Simulation summary

With r2SCAN, we obtain for an arsenic vacancy in cubic BAs (in its lowest form at each charge) (remark: the same atoms are lower as another defect; not checked against measurements) a relaxation volume (charge +1, Fermi level at the valence band top) of -1.2 Å³, a relaxation volume (charge +1, Fermi level at the conduction band bottom) of -2.3 Å³, a slope of the formation energy with tensile biaxial strain in the (001) plane (charge +1, Fermi level at the valence band top) of 16 meV/% and a slope of the formation energy with tensile strain under uniaxial stress along [110] (charge +1, Fermi level at the valence band top) of 8 meV/%. With PBE0-D3(BJ), we obtain for the gas-phase reaction Al(EtCp)Cl2 → AlCl2 + EtCp (remark: not checked against measurements) a reaction enthalpy at 298 K of 328.1 kJ/mol and a reaction entropy at 298 K and 1 bar of 194 J/(mol K). Calculations on Al [Fm-3m] (in shear on (111) along [11-2], other stresses relaxed) with r2SCAN (remark: past the first instability in r2SCAN) yield a distance between the Al-Al neighbours that the load stretches most (at 17.5% shear strain) of 3.105 Å, a distance between the Al-Al neighbours that the load stretches most (at 19% shear strain) of 3.133 Å, a distance between the Al-Al neighbours that the load stretches most (at 21% shear strain) of 3.172 Å and a distance between the Al-Al neighbours that the load stretches most (at 24.5% shear strain) of 3.238 Å. Calculations on the gas-phase dissociation Ti(NMe2)4 → Ti(NMe2)3 + NMe2 with PBE0-D3(BJ)//ωB97X-D3(BJ) (remark: not checked against measurements) yield a bond dissociation energy at 0 K of 3.25 eV. Calculations on zirconium at the niobium position in trigonal LiNbO3 with DD-RSH-CAM yield a distance from the Zr atom to its nearest neighbour, O (charge +3) of 1.93 Å, a displacement of the Zr atom from the lattice site (charge +3) of 0.36 Å, a distance from the Zr atom to its nearest neighbour, O (charge -1) of 1.99 Å and a displacement of the Zr atom from the lattice site (charge -1) of 0.04 Å. Calculations on C in place of one Si atom in the top plane of the Si-terminated C54-TiSi2(111) surface (axes a < b < c, C relaxes off the site) with r2SCAN+rVV10 on rescaled rev-vdW-DF2 geometries (remark: the same calculation in rev-vdW-DF2 missed its lab check on pure metals; the clean surface is partly reconstructed) yield a substitution energy (C taken from gaseous CH4 minus 2 H2, Si returned to solid Si) of 2.37 eV and a segregation energy (from the like site 4.4 Å deep, negative if this site is favored) of -1.65 eV. With r2SCAN, we obtain for an O atom (bonded to 4 In; to 5 In without the defect; 2.76 Å from the defect) at an O vacancy holding two H (charge +2; as one H on metal and a hydroxyl; the missing O was bonded to 4 In; nearest metals In at 2.1 Å, In at 2.2 Å, In at 2.3 Å, In at 2.6 Å and In at 3.6 Å) in amorphous In-Ga oxide (In:Ga = 2:1) (remark: such values missed their lab check; a learned potential made the glass) a quadrupole coupling C_Q of ¹⁷O of -2.32 MHz and a field-gradient asymmetry η of 0.18. With r2SCAN ΔSCF on r2SCAN+rVV10 geometries, we obtain for a Si atom (bonded to 4 H) of intact adsorbed SiH4 on bare β-Si3N4(0001) (coverage 0.67 per nm²) (remark: not checked against measurements; the surface is metastable, as it has a lower form; at best metastable, as a reacted form is lower) a core-level Si 2p3/2 binding-energy shift (relative to Si bonded to 4 H in gaseous SiH4) of -0.37 eV, an initial-state part of the Si 2p3/2 shift (relative to Si bonded to 4 H in gaseous SiH4) of 1.62 eV and a final-state (screening) part of the Si 2p3/2 shift (relative to Si bonded to 4 H in gaseous SiH4) of -1.99 eV.